First-principles data

Q: What does r2SCAN shifted to the HSE06 gap give for lammerite (copper arsenate)?
A: The refractive index at long wavelengths is 1.96, the electronic permittivity is 3.85, the refractive index at 589 nm is 2.02, the birefringence at long wavelengths is 0.174, the birefringence at 589 nm is 0.203 and the Abbe number is 22.
When it is measured, the refractive index is 1.9 (lammerite, at 589 nm).

Q: What does r2SCAN shifted to the HSE06 gap give for Cu(AsF$_6$)F (space group Imma)?
A: The refractive index at long wavelengths is 1.41, the electronic permittivity is 1.98, the refractive index at 589 nm is 1.41, the birefringence at long wavelengths is 0.048, the birefringence at 589 nm is 0.053 and the Abbe number is 74.

Q: What does r2SCAN+U shifted to the HSE06 gap give for KMn$_3$AlO$_8$ (space group Cm)?
A: The refractive index at long wavelengths is 2.31, the electronic permittivity is 5.35, the refractive index at 589 nm is 2.44, the birefringence at long wavelengths is 0.150, the birefringence at 589 nm is 0.165 and the Abbe number is 13.

Q: What does r2SCAN+rVV10 shifted to the HSE06 gap give for Rb$_2$BaPaSe$_4$ (space group P2/m)?
A: The refractive index at long wavelengths is 2.09, the electronic permittivity is 4.37, the refractive index at 589 nm is 2.18, the birefringence at long wavelengths is 0.117, the birefringence at 589 nm is 0.149 and the onset of direct absorption at 1 per μm is 2.72 eV.

Task: estimate the r2SCAN+rVV10 shifted to the HSE06 gap result for C$_{12}$H$_{15}$ClFN (space group P2$_1$).
Answer: refractive index at long wavelengths 1.67, electronic permittivity 2.78, refractive index at 589 nm 1.70, birefringence at long wavelengths 0.230, birefringence at 589 nm 0.253 and Abbe number 33

Q: What does r2SCAN shifted to the HSE06 gap give for Yb$_2$(SeO$_4$)$_3$ (space group P2$_1$/c)?
A: The refractive index at long wavelengths is 1.57, the electronic permittivity is 2.48, the refractive index at 589 nm is 1.59, the birefringence at long wavelengths is 0.001, the birefringence at 589 nm is 0.001 and the Abbe number is 70.

Q: What does r2SCAN shifted to the HSE06 gap give for LiNbO2 (space group R3m)?
A: The refractive index at long wavelengths is 2.77, the electronic permittivity is 7.68, the refractive index at 589 nm is 3.09, the birefringence at long wavelengths is 0.921, the birefringence at 589 nm is 1.296 and the onset of direct absorption at 1 per μm is 2.45 eV.

Q: What does r2SCAN shifted to the HSE06 gap give for Cu$_2$VO$_4$(OH) (space group P2$_1$2$_1$2$_1$)?
A: The refractive index at long wavelengths is 2.09, the electronic permittivity is 4.37, the refractive index at 589 nm is 2.17, the birefringence at long wavelengths is 0.132, the birefringence at 589 nm is 0.146 and the Abbe number is 19.

Q: What does r2SCAN+U+rVV10 shifted to the HSE06 gap give for Rb2VCl5 (space group Fmm2)?
A: The refractive index at long wavelengths is 1.66, the electronic permittivity is 2.76, the refractive index at 589 nm is 1.69, the birefringence at long wavelengths is 0.038, the birefringence at 589 nm is 0.042 and the Abbe number is 31.

Task: estimate the r2SCAN shifted to the HSE06 gap result for Ca$_2$(O$_2$)F$_2$ (space group C2/m).
Answer: refractive index at long wavelengths 1.58, electronic permittivity 2.50, refractive index at 589 nm 1.59, birefringence at long wavelengths 0.115, birefringence at 589 nm 0.119 and Abbe number 74

Task: estimate the r2SCAN shifted to the HSE06 gap result for K$_3$LiCu$_2$F$_9$ (space group P$\bar{3}$m1).
Answer: refractive index at long wavelengths 2.33, electronic permittivity 5.42, birefringence at long wavelengths 1.436, birefringence at 589 nm 2.490, onset of direct absorption at 1 per μm 1.11 eV and theoretical onset above band gap 0.08 eV

Task: estimate the r2SCAN+rVV10 shifted to the HSE06 gap result for AgPuH2Br8 (space group P-1).
Answer: refractive index at long wavelengths 2.33, electronic permittivity 5.44, refractive index at 589 nm 2.00, birefringence at long wavelengths 0.494, birefringence at 589 nm 0.658 and onset of direct absorption at 1 per μm 1.05 eV

Task: estimate the r2SCAN shifted to the HSE06 gap result for rubidium hexafluorozirconate (space group P$\bar{3}$m1).
Answer: refractive index at long wavelengths 1.48, electronic permittivity 2.18, refractive index at 589 nm 1.49, birefringence at long wavelengths 0.018, birefringence at 589 nm 0.019 and Abbe number 90

Task: estimate the r2SCAN shifted to the HSE06 gap result for Ca$_5$MnS$_6$ (space group C2/m).
Answer: refractive index at long wavelengths 2.16, electronic permittivity 4.68, refractive index at 589 nm 2.24, birefringence at long wavelengths 0.002, birefringence at 589 nm 0.003 and Abbe number 21

Task: estimate the r2SCAN+rVV10 shifted to the HSE06 gap result for Rb5Te3 (space group I4/m).
Answer: refractive index at long wavelengths 2.05, electronic permittivity 4.22, refractive index at 589 nm 2.18, birefringence at long wavelengths 0.189, birefringence at 589 nm 0.268 and onset of direct absorption at 1 per μm 3.11 eV

Q: What does r2SCAN shifted to the HSE06 gap give for SrAc$_2$H$_4$S$_2$ (space group I4/mmm)?
A: The refractive index at long wavelengths is 2.24, the electronic permittivity is 5.02, the refractive index at 589 nm is 2.34, the birefringence at long wavelengths is 0.015, the birefringence at 589 nm is 0.007 and the onset of direct absorption at 1 per μm is 3.73 eV.

Task: estimate the r2SCAN shifted to the HSE06 gap result for Na$_3$H$_2$Cl (space group P$\bar{3}$m1).
Answer: refractive index at long wavelengths 1.63, electronic permittivity 2.66, refractive index at 589 nm 1.67, birefringence at long wavelengths 0.011, birefringence at 589 nm 0.017 and Abbe number 23

Q: What does r2SCAN shifted to the HSE06 gap give for LaBeThN3 (space group P21/m)?
A: The refractive index at long wavelengths is 2.65, the electronic permittivity is 7.01, the refractive index at 589 nm is 2.92, the birefringence at long wavelengths is 0.086, the birefringence at 589 nm is 0.205 and the onset of direct absorption at 1 per μm is 1.98 eV.

Q: What does r2SCAN+U shifted to the HSE06 gap give for ZnUSbO$_6$ (space group P$\bar{3}$1c)?
A: The refractive index at long wavelengths is 2.06, the electronic permittivity is 4.26, the refractive index at 589 nm is 2.11, the birefringence at long wavelengths is 0.000, the birefringence at 589 nm is 0.003 and the Abbe number is 29.

Q: What does r2SCAN+U+rVV10 shifted to the HSE06 gap give for NiC$_4$O$_4$·4H$_2$O (space group C2/c)?
A: The refractive index at long wavelengths is 1.75, the electronic permittivity is 3.05, the refractive index at 589 nm is 1.80, the birefringence at long wavelengths is 0.366, the birefringence at 589 nm is 0.431 and the Abbe number is 16.

Q: What does r2SCAN+rVV10 shifted to the HSE06 gap give for C$_{10}$H$_8$CaF$_4$O$_6$ (space group C2/c)?
A: The refractive index at long wavelengths is 1.57, the electronic permittivity is 2.46, the refractive index at 589 nm is 1.60, the birefringence at long wavelengths is 0.175, the birefringence at 589 nm is 0.193 and the Abbe number is 26.

Task: estimate the r2SCAN shifted to the HSE06 gap result for K$_3$ScF$_6$ (space group P2$_1$/c).
Answer: refractive index at long wavelengths 1.42, electronic permittivity 2.00, refractive index at 589 nm 1.42, birefringence at long wavelengths 0.003, birefringence at 589 nm 0.003 and Abbe number 90

Q: What does r2SCAN shifted to the HSE06 gap give for Ba$_2$MgRhO$_6$ (space group Fm$\bar{3}$m)?
A: The refractive index at long wavelengths is 2.90, the electronic permittivity is 8.41, the refractive index at 589 nm is 2.54, the onset of direct absorption at 1 per μm is 1.43 eV, the theoretical onset above band gap is 0.43 eV and the onset of direct absorption at 10 per μm is 1.65 eV.

Task: estimate the r2SCAN+U shifted to the HSE06 gap result for NiCoSnF$_6$ (space group P312).
Answer: refractive index at long wavelengths 1.67, electronic permittivity 2.79, refractive index at 589 nm 1.70, birefringence at long wavelengths 0.004, birefringence at 589 nm 0.004 and Abbe number 31

Q: What does r2SCAN shifted to the HSE06 gap give for Ca$_5$CdO$_6$ (space group C2/m)?
A: The refractive index at long wavelengths is 1.88, the electronic permittivity is 3.55, the refractive index at 589 nm is 1.92, the birefringence at long wavelengths is 0.001, the birefringence at 589 nm is 0.001 and the Abbe number is 36.

Q: What does r2SCAN shifted to the HSE06 gap give for BaCa2MoN4 (space group Pmn21)?
A: The refractive index at long wavelengths is 2.30, the electronic permittivity is 5.30, the refractive index at 589 nm is 2.42, the birefringence at long wavelengths is 0.021, the birefringence at 589 nm is 0.028 and the Abbe number is 15.

Task: estimate the r2SCAN+rVV10 shifted to the HSE06 gap result for La$_4$CoCl$_5$ (space group C2/m).
Answer: refractive index at long wavelengths 3.07, electronic permittivity 9.40, refractive index at 589 nm 2.72, birefringence at long wavelengths 0.500, birefringence at 589 nm 0.503 and onset of direct absorption at 1 per μm 0.91 eV

Q: What does r2SCAN shifted to the HSE06 gap give for Cs$_2$Rb$_2$RuO$_4$ (space group C2/m)?
A: The refractive index at long wavelengths is 1.95, the electronic permittivity is 3.80, the refractive index at 589 nm is 2.19, the birefringence at long wavelengths is 0.238, the birefringence at 589 nm is 0.438 and the onset of direct absorption at 1 per μm is 2.09 eV.

Q: What does r2SCAN shifted to the HSE06 gap give for CdH$_2$P$_2$O$_7$ (space group C2/c)?
A: The refractive index at long wavelengths is 1.60, the electronic permittivity is 2.55, the refractive index at 589 nm is 1.61, the birefringence at long wavelengths is 0.067, the birefringence at 589 nm is 0.068 and the Abbe number is 79.

Q: What does r2SCAN+rVV10 shifted to the HSE06 gap give for TlCl$_2$ (space group I4$_1$/a)?
A: The refractive index at long wavelengths is 1.97, the electronic permittivity is 3.87, the refractive index at 589 nm is 2.07, the birefringence at long wavelengths is 0.015, the birefringence at 589 nm is 0.009 and the Abbe number is 11.

Q: What does r2SCAN+U shifted to the HSE06 gap give for Ti$_2$VO$_6$ (space group Pnnm)?
A: The refractive index at long wavelengths is 2.32, the electronic permittivity is 5.37, the refractive index at 589 nm is 2.41, the birefringence at long wavelengths is 0.186, the birefringence at 589 nm is 0.208 and the Abbe number is 18.

Task: estimate the r2SCAN+rVV10 shifted to the HSE06 gap result for SrV2O2F8 (space group C2/m).
Answer: refractive index at long wavelengths 1.65, electronic permittivity 2.73, refractive index at 589 nm 1.68, birefringence at long wavelengths 0.191, birefringence at 589 nm 0.204 and Abbe number 37